| formula | space group | system | method | remark | result |
|---|---|---|---|---|---|
| Mo | Im-3m | under a constant hydrostatic tension of 2 GPa, in tension along [111], other stresses relaxed, stress and strain counted from the hydrostatic state | r2SCAN | past the first instability in r2SCAN | ΔH at tensile strain ε = 22.5% 384.3 meV per atom; ΔH at tensile strain ε = 25% 452.0 meV per atom; ΔH at tensile strain ε = 27.5% 517.9 meV per atom |
| TiN (titanium nitride) | Fm-3m | tensile axis [111], superimposed isotropic tension held at 2 GPa, remaining stresses relaxed, with the hydrostatically expanded crystal as the stress and strain reference | r2SCAN | past the first instability in r2SCAN | ΔH at tensile strain ε = 15% 270.1 meV per atom; ΔH at tensile strain ε = 17.5% 360.4 meV per atom; ΔH at tensile strain ε = 20% 461.1 meV per atom; ΔH at tensile strain ε = 22.5% 571.4 meV per atom; ΔH at tensile strain ε = 25% 690.1 meV per atom; ΔH at tensile strain ε = 27.5% 816.3 meV per atom |
| CoSi2 (cobalt disilicide) | Fm-3m | fluorite structure, [100] tension at a constant hydrostatic pressure of 8 GPa, other stress components relaxed, stress and strain relative to the hydrostatic state | r2SCAN | run without spin, though a magnetic state lies lower at the highest stress; past the first instability in r2SCAN | ΔH at tensile strain ε = 15% 98.7 meV per atom; ΔH at tensile strain ε = 17.5% 130.0 meV per atom; ΔH at tensile strain ε = 20% 164.8 meV per atom; ΔH at tensile strain ε = 22.5% 204.1 meV per atom; ΔH at tensile strain ε = 25% 248.4 meV per atom; ΔH at tensile strain ε = 27.5% 297.3 meV per atom |
| Ir (iridium) | Fm-3m | tensile axis [100], superimposed isotropic tension held at 2 GPa, remaining stresses relaxed, with the hydrostatically expanded crystal as the stress and strain reference | r2SCAN | - | ΔH at tensile strain ε = 1% 2.2 meV per atom; ΔH at tensile strain ε = 2.5% 13.2 meV per atom; ΔH at tensile strain ε = 5% 50.8 meV per atom; ΔH at tensile strain ε = 7.5% 109.0 meV per atom; ΔH at tensile strain ε = 10% 184.0 meV per atom |
| Ta (tantalum) | Im-3m | [-1-11] shear on (112) at fixed hydrostatic p = 4 GPa, other σij relaxed, σ and ε taken with respect to the unsheared state at p | r2SCAN | - | strain enthalpy ΔH at shear strain γ = 1.4% 0.6 meV per atom; strain enthalpy ΔH at shear strain γ = 3.5% 4.0 meV per atom; strain enthalpy ΔH at shear strain γ = 7% 16.1 meV per atom; strain enthalpy ΔH at shear strain γ = 10.5% 35.1 meV per atom; strain enthalpy ΔH at shear strain γ = 14% 58.2 meV per atom |
| Cu (copper) | Fm-3m | tensile axis [100], superimposed isotropic tension held at 2 GPa, remaining stresses relaxed, with the hydrostatically expanded crystal as the stress and strain reference | r2SCAN | past the first instability in r2SCAN | ΔH at tensile strain ε = 12.5% 52.1 meV per atom; ΔH at tensile strain ε = 15% 75.2 meV per atom; ΔH at tensile strain ε = 17.5% 102.3 meV per atom; ΔH at tensile strain ε = 20% 132.8 meV per atom; ΔH at tensile strain ε = 22.5% 166.5 meV per atom; ΔH at tensile strain ε = 25% 202.6 meV per atom |
| Si (silicon) | Fd-3m | pulled along [100] under a steady isostatic pressure of 4 GPa, otherwise free to deform, stress and strain zeroed after pressurization | r2SCAN | - | ΔH at tensile strain ε = 30% 683.6 meV per atom |
| GaN (gallium nitride) | P63mc | wurtzite-type, uniaxial tensile stress ∥ [2-1-10] added to a fixed isotropic tension of 2 GPa, cell otherwise relaxed, stress and strain taken from the prestressed state | r2SCAN | - | ΔH at tensile strain ε = 1% 1.0 meV per atom; ΔH at tensile strain ε = 2.5% 6.4 meV per atom; ΔH at tensile strain ε = 5% 24.7 meV per atom; ΔH at tensile strain ε = 7.5% 53.1 meV per atom; ΔH at tensile strain ε = 10% 90.4 meV per atom; ΔH at tensile strain ε = 12.5% 135.0 meV per atom |
| RuAl | Pm-3m | under a constant hydrostatic pressure of 4 GPa, in tension along [100], other stresses relaxed, stress and strain counted from the hydrostatic state | r2SCAN | - | ΔH at tensile strain ε = 1% 1.0 meV per atom; ΔH at tensile strain ε = 2.5% 6.1 meV per atom; ΔH at tensile strain ε = 5% 23.3 meV per atom; ΔH at tensile strain ε = 7.5% 50.2 meV per atom; ΔH at tensile strain ε = 10% 85.4 meV per atom; ΔH at tensile strain ε = 12.5% 127.7 meV per atom |
| Ru (ruthenium) | P63/mmc | [1-100] shear on (0001) at fixed hydrostatic p = 8 GPa, other σij relaxed, σ and ε taken with respect to the unsheared state at p | r2SCAN | - | strain enthalpy ΔH at shear strain γ = 1.4% 1.7 meV per atom; strain enthalpy ΔH at shear strain γ = 3.5% 10.6 meV per atom; strain enthalpy ΔH at shear strain γ = 7% 41.5 meV per atom; strain enthalpy ΔH at shear strain γ = 10.5% 88.3 meV per atom; strain enthalpy ΔH at shear strain γ = 12.2% 115.2 meV per atom; strain enthalpy ΔH at shear strain γ = 14% 142.8 meV per atom |
| InP (indium phosphide) | F-43m | pulled along [111] under a steady isostatic pressure of 8 GPa, otherwise free to deform, stress and strain zeroed after pressurization | r2SCAN | - | ΔH at tensile strain ε = 27.5% 555.2 meV per atom; ΔH at tensile strain ε = 30% 625.6 meV per atom |